Simulation summary

Al1 Ga1 N6 Y4 (space group R3) was studied in PET-OMat-S+D3(BJ) (machine-learned potential), where its G_VRH equals 36.43 GPa, its polycrystalline Young's modulus (Hill) equals 99.54 GPa, its C11 equals 176.5 GPa, its C12 equals 123.4 GPa, its C13 equals 106.0 GPa and its C33 equals 126.6 GPa.

Within PET-MAD-S 1.6+D3(BJ) (machine-learned potential), Mo4 S5 Se1 Te2 (space group Pm) is found to have a G_VRH of 26.44 GPa, a polycrystalline Young's modulus (Hill) of 66.04 GPa, an ω_max(Γ) of the simulation cell of 418.2 cm⁻¹, a ΔH_mix relative to Mo₄S₅Se₃ (Pm) and Mo₄S₅Te₃ (Pm) of -7.484 meV atom⁻¹ and a polycrystalline Poisson's ratio ν (Hill average) of 0.249.

Within PET-OMat-S (machine-learned potential), Pd1 Si2 Ti1 (space group P2₁/m) is found to have a G_VRH of 41.49 GPa and a polycrystalline Young's modulus (Hill) of 113.1 GPa.

ordered Sn₀.₅Ge₀.₅Se (space group Pmc2₁) was studied in rVV10, where its G_VRH equals 15.44 GPa, its polycrystalline Young's modulus (Hill) equals 39.28 GPa and its polycrystalline Poisson's ratio ν (Hill average) equals 0.272.

ordered Hf₀.₅Zr₀.₅N (space group P6̄m2) was studied in MACE-MPA-0 (machine-learned potential), where its G_VRH equals 150.2 GPa, its polycrystalline Young's modulus (Hill) equals 375.1 GPa, its C11 equals 462.8 GPa, its C12 equals 138.9 GPa, its C13 equals 131.9 GPa and its C33 equals 507.3 GPa.

Al1 Ga1 Mg2 O8 Sc2 (space group Pm) was studied in MACE-MPA-0 (machine-learned potential), where its G_VRH equals 69.77 GPa, its polycrystalline Young's modulus (Hill) equals 182.8 GPa, its ω_max(Γ) of the simulation cell equals 645.7 cm⁻¹ and its ΔH_mix relative to MgScGaO₄ (R3m) and MgScAlO₄ (R3m) equals -1.448 meV atom⁻¹.

strontium zirconium trioxide (space group P4/mbm) was studied in rigid-ion Morse (force field), where its G_VRH equals 98.90 GPa, its polycrystalline Young's modulus (Hill) equals 246.8 GPa, its polycrystalline Poisson's ratio ν (Hill average) equals 0.248, its polycrystalline longitudinal sound velocity equals 7.436 km s⁻¹, its polycrystalline shear wave velocity equals 4.306 km s⁻¹ and its θD^el equals 588.6 K. Experimentally, SrZrO3 (Pnma) has a Poisson's ratio of 0.25. Experimentally, SrZrO3 (perovskite, Pnma) has a Young's modulus of 170 GPa.

Pb4 S1 Se1 Te2 (space group R3m) was studied in PBE, where its G_VRH equals 26.57 GPa, its polycrystalline Young's modulus (Hill) equals 66.40 GPa, its C11 equals 78.20 GPa and its C12 equals 22.83 GPa.

Ge4 Si4 Ta1 Ti2 Zr1 (space group C222) was studied in PET-OMAD-S (machine-learned potential), where its G_VRH equals 97.87 GPa, its polycrystalline Young's modulus (Hill) equals 235.8 GPa, its ω_max(Γ) of the simulation cell equals 376.5 cm⁻¹, its ΔH_mix relative to TiTaGe₂Si₂ (F222) and TiZrGe₂Si₂ (F222) equals -3.217 meV atom⁻¹, its polycrystalline Poisson's ratio ν (Hill average) equals 0.205 and its polycrystalline longitudinal sound velocity equals 6.161 km s⁻¹.

ordered Al₀.₇₅In₁.₂₅O₃ (space group P1) was studied in SevenNet-0 (machine-learned potential), where its G_VRH equals 67.42 GPa, its polycrystalline Young's modulus (Hill) equals 177.0 GPa, its ω_max(Γ) of the simulation cell equals 642.5 cm⁻¹, its ΔH_mix relative to In₂O₃ (Pbcn) and Al₂O₃ (Pbcn) equals 40.96 meV atom⁻¹, its polycrystalline Poisson's ratio ν (Hill average) equals 0.313 and its polycrystalline longitudinal sound velocity equals 6.207 km s⁻¹.

Co2 Ir1 Pt3 (space group P3̄m1) was studied in MACE-MPA-0 (machine-learned potential), where its G_VRH equals 113.3 GPa, its polycrystalline Young's modulus (Hill) equals 297.4 GPa, its C11 equals 455.6 GPa, its C12 equals 208.4 GPa, its C13 equals 161.9 GPa and its C33 equals 407.9 GPa.

C1 Mo1 Ti1 (space group P3m1) was studied in PET-OMAD-S (machine-learned potential) (remark: doubtful: the cell is unstable against strain in DFT), where its G_VRH equals 71.65 GPa, its polycrystalline Young's modulus (Hill) equals 193.2 GPa, its C11 equals 394.6 GPa, its C12 equals 122.8 GPa, its C13 equals 123.9 GPa and its C33 equals 379.1 GPa.

Within PBE, In4Sb3As (space group P-43m) (remark: doubtful) is found to have a G_VRH of 16.40 GPa, a polycrystalline Young's modulus (Hill) of 43.12 GPa, a C11 of 54.26 GPa, a C12 of 31.05 GPa, a C44 of 20.68 GPa and a polycrystalline Poisson's ratio ν (Hill average) of 0.315.

Within PET-OMAD-S (machine-learned potential), Al2 Ga1 In1 N6 Sc2 (space group C2) is found to have a G_VRH of 120.0 GPa, a polycrystalline Young's modulus (Hill) of 303.1 GPa, an ω_max(Γ) of the simulation cell of 680.0 cm⁻¹ and a ΔH_mix relative to ScInAlN₃ (Imm2) and ScGaAlN₃ (Imm2) of 8.273 meV atom⁻¹.

ordered PbSe₀.₅S₀.₅ (space group P4/mmm) was studied in PBE, where its G_VRH equals 27.87 GPa, its polycrystalline Young's modulus (Hill) equals 70.32 GPa, its ΔH_mix relative to PbS (Fm3̄m) and PbSe (Fm3̄m) equals 12.83 meV atom⁻¹, its polycrystalline Poisson's ratio ν (Hill average) equals 0.262, its polycrystalline longitudinal sound velocity equals 3.369 km s⁻¹ and its polycrystalline shear wave velocity equals 1.915 km s⁻¹.

Within PET-OMat-S (machine-learned potential), Al2 Ce1 La1 Si2 (space group Imm2) is found to have a G_VRH of 51.70 GPa, a polycrystalline Young's modulus (Hill) of 126.6 GPa, a polycrystalline Poisson's ratio ν (Hill average) of 0.224, a polycrystalline longitudinal sound velocity of 5.475 km s⁻¹, a polycrystalline shear wave velocity of 3.265 km s⁻¹ and a θD^el of 382.8 K.